We ran PBEsol on HSE06 geometries on Ca on Al's site next to Mg on Al's site in α-Al2O3 (R-3c) (charge -1, spin 1/2, about C1 symmetry, nucleus: O with 4 Al at 1.86 to 1.98 Å, 4.93 Å from the atom with the most spin) and found that its ¹⁷O hyperfine coupling (Axx + Ayy + Azz)/3 is -2.34 MHz, its uniaxial hyperfine constant b of the oxygen-17 nucleus (A∥ = a + 2b) is -4.41 MHz, its ¹⁷O NQCC is 2.04 MHz and its Voronoi atomic spin population ρ is 0.026 electrons. We ran r²SCAN on HSE06 geometries on Si on Hf's site next to W on Hf's site in monoclinic HfO2 (P21/c) (charge -2, spin 1, about C1 symmetry, nucleus: O with 3 Hf at 2.07 to 2.12 Å, 3.84 Å from the atom with the most spin) (remark: may be spin-contaminated; in a test radical the isotropic part was over 25% off the all-electron value) and found that its ¹⁷O hyperfine coupling (Axx + Ayy + Azz)/3 is 24.5 MHz and its uniaxial hyperfine constant b of the oxygen-17 nucleus (A∥ = a + 2b) is 2.49 MHz. We ran r²SCAN on HSE06 geometries on Se replacing O (Se(O)) in baddeleyite (ZrO₂) (charge +3, spin 1/2, on the O site with 3 Zr at a mean 2.09 Å, about C1 symmetry, nucleus: O with 1 Se at 2.04 Å and 3 Zr at 2.15 to 2.35 Å, 2.04 Å from the atom with the most spin) (remark: this charge is never the stable one; in a test radical the isotropic part was over 25% off the all-electron value) and found that its ¹⁷O hyperfine coupling (Axx + Ayy + Azz)/3 is -28.7 MHz and its uniaxial hyperfine constant b of the oxygen-17 nucleus (A∥ = a + 2b) is -18.1 MHz. We ran PBEsol on HSE06 geometries on a pair made of F replacing O and Y replacing Hf (F(O)–Y(Hf)) in ordered Hf₀.₅Zr₀.₅O₂ (Pc) (polar orthorhombic phase, Hf and Zr in alternate (001) planes, charge +1, spin 1/2, on the O site with 2 Hf and 1 Zr at a mean 2.11 Å, about C1 symmetry, nucleus: O with 2 Zr at 2.09 to 2.16 Å and 1 Hf at 2.16 Å, 2.73 Å from the atom with the most spin) (remark: a lower, rearranged state exists) and found that its ¹⁷O hyperfine coupling (Axx + Ayy + Azz)/3 is -4.85 MHz, its uniaxial hyperfine constant b of the oxygen-17 nucleus (A∥ = a + 2b) is -9.54 MHz, its ¹⁷O NQCC is 0.89 MHz and its Voronoi atomic spin population ρ is 0.061 electrons.